DFT results

PdSi₃P₄ (space group I4̄2m), neutral vacancy on the P sublattice, 32-atom supercell; TASK; calculated ε(lowest unoccupied) − ε(highest occupied) 0.000 eV
W3MoS5Te3 (space group Pm); HSE06+D3(BJ); calculated ε(lowest unoccupied) − ε(highest occupied) 0.279 eV
Zr₄Sr₄O₁₁ (space group P1); LC-ωPBE; calculated ε(lowest unoccupied) − ε(highest occupied) 6.237 eV
V3GaO8 (space group Cm), Ti substituting for V (site 1 of 3), 11.1% Ti; MS-B86bl (remark: doubtful: the cells may differ in a second way, such as a distortion that only some of them made, so their differences needn't come from the stated change); calculated ε(lowest unoccupied) − ε(highest occupied) 0.229 eV